Computed values

[hybrid DFT (HSE06)] pyrite-type SiO2 (Pa-3): highest zone-center phonon frequency of the computed cell = 843.4 cm-1
[rVV10] STeW (Pm): highest zone-center phonon frequency of the computed cell = 375.6 cm-1
[PET-OMat-S (machine-learned potential)] LiFeO2 (P2/c): highest zone-center phonon frequency of the computed cell = 595.8 cm-1
[HSE06+D3] Zn3CdAt8 (P-3m1): highest zone-center phonon frequency of the computed cell = 143.1 cm-1, enthalpy of mixing ΔH_mix from the P-3m1 end members CdAt₂ and ZnAt₂ = 6.313 meV per atom
[DFT (PBEsol)] S₄SiZn₂ (Fd-3m): highest zone-center phonon frequency of the computed cell = 428.8 cm-1, Poisson's ratio from the Hill-averaged bulk and shear moduli = 0.328, polycrystalline longitudinal sound velocity = 6.075 km s⁻¹, transverse acoustic velocity v_T in polycrystalline form = 3.073 km s⁻¹, θ_D from elastic constants = 395.1 K
[optPBE-vdW] CaAuAs (Cmcm): highest zone-center phonon frequency of the computed cell = 209.8 cm-1
[rVV10] SrMnSn (P4/nmm): highest zone-center phonon frequency of the computed cell = 184.8 cm-1, maximum local spin moment = 3.815 Bohr magnetons
[PET-MAD-S 1.6 (machine-learned potential)] Au₂BiCa₂Sb (P-4m2): highest zone-center phonon frequency of the computed cell = 203.0 cm-1, enthalpy of mixing ΔH_mix from the F-43m end members AuCaBi and AuCaSb = 1.455 meV per atom
[PBEsol+D3(BJ)] ordered Ba₀.₅Ca₀.₅Se₃ (Amm2): highest zone-center phonon frequency of the computed cell = 271.9 cm-1
[r2SCAN+D3(BJ)] Br₅ClNa₂Th (Cm): highest zone-center phonon frequency of the computed cell = 254.7 cm-1, enthalpy of mixing ΔH_mix from the P-31m end members Na₂ThBr₆ and Na₂ThCl₆ = 1.089 meV per atom
[DFT (r2SCAN)] Ca₃GeO (Imma): highest zone-center phonon frequency of the computed cell = 389.0 cm-1
[MACE-MPA-0+D3(BJ) (machine-learned potential)] C₂CaN₂Se₂ (C2/c): highest zone-center phonon frequency of the computed cell = 2041 cm-1